r2SCAN gives Be<sub>3</sub>Fe in Pm-3m a density of 4.03 g/cm³, an energy above competing phases of 12 meV/atom, a cohesive energy of 4.18 eV/atom and a states at Fermi level of 0.19 per eV per atom.
r²SCAN+rVV10 predicts that PdSb<sub>3</sub>V<sub>3</sub> in P1 has a density of 7.69 g/cm³, a cohesive energy of 4.22 eV/atom and a states at Fermi level of 0.548 per eV per atom.
r²SCAN+rVV10 predicts that As<sub>4</sub>Th<sub>3</sub> in I-43d (spin polarisation off) has a density of 9.46 g/cm³ and a cohesive energy of 6.01 eV/atom.
PBEsol predicts that AlC<sub>4</sub>V<sub>4</sub> in I4/m has a density of 5.28 g/cm³, an energy above competing phases of 100 meV/atom and a states at Fermi level of 0.38 per eV per atom.